First-principles data

crystal & space group & functional & absorption of a small sphere in water (400 to 700 nm) [μm²/μm³] & absorption of a small sphere in water (700 to 1350 nm) [μm²/μm³] \\
\hline
Sc2HfRh4Zn & R-3m & r²SCAN & 17 & 5.6 \\
YMgB & Cmcm & r²SCAN & 21 & 5.3 \\
cubic Mo3 N1 Sn1 & Pm$\bar{3}$m & r²SCAN & 10 & 3.2 \\
ScRh2Zn & P4/mmm & r²SCAN & 13 & 6.8 \\
MgPd2Al5 & Immm & r²SCAN & 14 & 4.1 \\
orthorhombic Al4 La1 Ru1 & Pmma & r²SCAN & 14 & 4.4 \\
LiCaSi2 & Pnma & r²SCAN & 11 & 8.2 \\
cubic Ir1 Rh1 Zn2 & Fm$\bar{3}$m & r²SCAN & 21 & 5.9 \\
Ca2Rh4PdSb3 & P-4m2 & r²SCAN & 22 & 6.1 \\
tetragonal Ca1 Ge3 Rh1 & I4mm & r²SCAN & 17 & 3.8 \\
AuIn6Bi2 & P2/m & r2SCAN+rVV10 & 10 & 3.2 \\
orthorhombic La6 Sb1 Zn5 & Cmmm & r²SCAN & 20 & 4.2 \\